## Fe3Ir (space group Pmmn)
PBEsol+SOC results
density of states within about 0.2 eV of the Fermi level: 1.273 states/eV per atom
largest spin moment on one atom: 0.002 μB

## Zr6RuIn (space group R-3), (10-10) surface, 4.7 Å film
DFT-PBEsol results
density of states within about 0.2 eV of the Fermi level: 1.278 states/eV per atom

## Mg3Si2 (space group P43212), (100) surface, 5.2 Å film
DFT-r2SCAN results
density of states within about 0.2 eV of the Fermi level: 0.237 states/eV per atom

## inverse Heusler Fe2CoAl, (110)-oriented surface, film thickness 6.0 Å
DFT-r2SCAN results
density of states within about 0.2 eV of the Fermi level: 0.651 states/eV per atom
spin polarisation near the Fermi level: -40.44 %
largest spin moment on one atom: 2.942 μB

## YPt2Ga, thin (10-10)-oriented layer, ≈11-Å-thick layer with the outermost Pt substituted by Au, indices in the ordered crystal's lattice basis
v2-sregTM results
density of states within about 0.2 eV of the Fermi level: 0.528 states/eV per atom

## Zr2In (space group P63/mmc)
DFT-r2SCAN results
density of states within about 0.2 eV of the Fermi level: 1.006 states/eV per atom

## NdCrO4 (space group I41/amd), (110) surface, 5.1 Å film
SOGGA results
density of states within about 0.2 eV of the Fermi level: 0.922 states/eV per atom
spin polarisation near the Fermi level: 99.90 %
largest spin moment on one atom: 2.972 μB

## CaCo4Sn6, thin (001)-oriented layer, with a thickness of about 9 Å, orientation given in the ordered crystal's own axes
DFT (LDA) results
density of states within about 0.2 eV of the Fermi level: 0.456 states/eV per atom

## CrB-type manganese monoboride, (001)-oriented surface, film thickness 17.6 Å
DFT-r2SCAN results
density of states within about 0.2 eV of the Fermi level: 0.344 states/eV per atom
spin polarisation near the Fermi level: 3.46 %
largest spin moment on one atom: 3.112 μB

## Mo3Cr (space group P4/mmm)
DFT-HSE06 results
remark: doubtful
density of states within about 0.2 eV of the Fermi level: 0.324 states/eV per atom

## Ba2AuO4 (space group I4/mmm)
optPBE-vdW results
density of states within about 0.2 eV of the Fermi level: 0.096 states/eV per atom

## MgSn5 (space group P-62m)
BEEF-vdW results
density of states within about 0.2 eV of the Fermi level: 0.520 states/eV per atom

## Au2Al (space group I41/amd), (001)-oriented surface, film thickness 17.1 Å
DFT (LDA) results
density of states within about 0.2 eV of the Fermi level: 0.299 states/eV per atom

## Pd8InSn2 (space group Immm), (001) surface, 18.2 Å film
DFT-r2SCAN results
remark: doubtful
density of states within about 0.2 eV of the Fermi level: 0.325 states/eV per atom

## LaFeGe3 (space group I4mm), (100)-oriented surface, film thickness 4.3 Å
DFT-PBEsol results
density of states within about 0.2 eV of the Fermi level: 0.785 states/eV per atom
spin polarisation near the Fermi level: -51.47 %
largest spin moment on one atom: 2.129 μB

## TaMo5 (space group P-3m1), (10-10)-oriented surface, film thickness 3.9 Å
r2SCAN+D3(BJ)-ATM+SOC results
density of states within about 0.2 eV of the Fermi level: 1.023 states/eV per atom

## Pt2Ni3Al5 (space group P4/mmm), (110)-oriented surface, film thickness 8.3 Å
optPBE-vdW results
density of states within about 0.2 eV of the Fermi level: 0.451 states/eV per atom

## MgZrRhZn (space group F-43m), (110)-oriented surface, film thickness 9.1 Å
WC results
density of states within about 0.2 eV of the Fermi level: 0.787 states/eV per atom

## Ga3Al2N3P2 (space group R3m)
EV93 results
density of states within about 0.2 eV of the Fermi level: 0.060 states/eV per atom

## PdNi5 (space group P-3m1), (11-20)-oriented surface, film thickness 7.6 Å
DFT-HSE06 results
density of states within about 0.2 eV of the Fermi level: 0.234 states/eV per atom
spin polarisation near the Fermi level: 11.55 %
largest spin moment on one atom: 1.181 μB

## ZrVAg (space group P4/nmm), (101) surface, 11.8 Å film
MS-B86bl results
density of states within about 0.2 eV of the Fermi level: 0.999 states/eV per atom

## Ti3Zn2Ga (space group Cmmm)
HSE12s+SOC results
density of states within about 0.2 eV of the Fermi level: 0.657 states/eV per atom

## W2Al, (11-20) film, about 13 Å thick ({110} on the underlying cubic axes), with Pt for the outermost Al
DFT-r2SCAN results
density of states within about 0.2 eV of the Fermi level: 0.695 states/eV per atom

## LuAlSi (space group Cmcm)
N12 results
density of states within about 0.2 eV of the Fermi level: 0.278 states/eV per atom